{"formula": "amorphous HfO2 with 6.7×10¹⁴ OH/cm²", "case": "reaction Hf(NMe2)4 → HfC8H24N4(H)* (in which the surface's O-H bond parts, with what it took from the surface in brackets; Hf(NMe2)4 = tetrakis(dimethylamido)hafnium) at a full inhibitor layer of 1,2-ethanedithiol (bound by ethanedithiol + OH* → C2H5S2* + H2O; 3.3 per nm²), 1.19 nm² surface unit cell", "xc": "HSE06-D3(BJ)//r2SCAN+rVV10", "remark": "not checked against measurements; one patch of a glass that a learned potential made", "transition-state energy referenced to the reactants at infinite separation [eV]": -0.51, "reaction barrier from the adsorbed state [eV]": 0.40}
{"formula": "TiN(111) ending in a complete oxygen layer at the would-be nitrogen sites, with every third O atom bonded to H", "case": "reaction Mo(C6H6)2 → Mo(C6H6)* + C6H6, lateral cell area 0.93 nm², under 10 Pa of gas", "xc": "transition-state theory on optB88-vdW//r2SCAN+rVV10", "remark": "r2SCAN+rVV10 missed its lab check on sticking probabilities; a lower path may exist; a structure isn't fully relaxed", "kB T² d ln k/dT for the reaction from the adsorbed state at 250 °C [eV]": 1.63, "log10(k/s⁻¹) from the adsorbed state at 250 °C": -2.3, "base-10 logarithm of the reverse rate coefficient in s⁻¹ at 250 °C": 1.5, "base-10 logarithm of the reactive sticking coefficient, 250 °C": -9.4}
{"formula": "W(110), with half a layer of O in threefold hollows (2×1)", "case": "reaction Hf(NMe2)4 → C8H23HfN4* + H* (by C-H scission, on the surface's metal atoms; Hf(NMe2)4 = tetrakis(dimethylamido)hafnium) at a full inhibitor layer of aniline (bound by aniline → C6H6N* + ½ H2; 3.5 per nm²), 1.70 nm² cell", "xc": "r2SCAN+rVV10", "Bader charge of the reacting W atom at the transition state [e]": 0.46, "Bader charge of the reacting C atom at the transition state [e]": 0.60, "Bader charge of the reacting H atom at the transition state [e]": -0.27}
{"formula": "SiOCH, modeled as methylated amorphous SiO2 with 2.8 Si-CH3 and 1.4 OH per nm²", "case": "reaction O-H* + Si(OH)(OtBu)3 → O-Si(OH)(OtBu)2* + tBuOH (Si(OH)(OtBu)3 = tris(tert-butoxy)(hydroxy)silane) at a full inhibitor layer of (dimethylamino)trimethylsilane (bound by SiMe3(NMe2) + H* → SiC3H9* + C2H7N; 0.7 per nm²), lateral cell area 1.45 nm², under 10 Pa of gas", "xc": "transition-state theory on r2SCAN+rVV10", "remark": "not checked against measurements; one patch of a glass that a learned potential made; the slab may have a lower form; with estimated vibrations", "log10(A / s⁻¹) for the reaction from the adsorbed state at 250 °C": 11.5, "log10(k/s⁻¹) from the adsorbed state at 250 °C": -7.7}
{"formula": "clean Ru(0001) surface", "case": "tricarbonyl(trimethylenemethane)ruthenium adsorbed on a full inhibitor layer of 1,3-diisopropylimidazol-2-ylidene (bound by IiPr → C9H15N2* + ½ H2; 1.9 per nm²), less one molecule per cell,, 1.57 nm² surface unit cell", "xc": "r2SCAN+rVV10", "remark": "not checked against measurements", "E_ads of the molecule (negative = bound) [eV]": -3.98}